Calculated properties

NaAcMnWO6 in Pc by r2SCAN → E_f -2.7 eV/atom
U(HPO3)2 in P-3m1 by r2SCAN+rVV10 → E_f -2.3 eV/atom
H6SiC2P2O6 in R-3 by r2SCAN+rVV10 → E_f -1.4 eV/atom
NbAl in Cmmm by r2SCAN → E_f -0.4 eV/atom
Y8Rh3Pd21 in P-6m2 by r2SCAN → E_f -0.8 eV/atom
WB6O12 in R-3 by PBEsol → E_f -2.3 eV/atom
KBa(NH)(NH2) in P2_1/m by vdW-DF3-opt2 → E_f -0.5 eV/atom
Ti5W4Al2B4C5 in P6_3/mmc by PBEsol → E_f -0.7 eV/atom
Nb2VC2 in C2/m by r2SCAN → E_f -0.6 eV/atom
KSnBr3 in Pnma by HSE06 → E_f -1.3 eV/atom
Zr4CdAl3C5Bi2 in P-6m2 by r2SCAN → E_f -0.6 eV/atom
Li8Zr7N12 in C2/m by r2SCAN → E_f -1.5 eV/atom
Si2O3Cl2 in C2 by r2SCAN+rVV10 → E_f -2.5 eV/atom
K2Ge2O3 in I213 by r2SCAN → E_f -1.6 eV/atom
Ni6Ru2Al7Si2 in P-3m1 by r2SCAN → E_f -0.6 eV/atom
Ba2YO3F in P-42_1m, spin-unpolarized by r2SCAN → E_f -3.5 eV/atom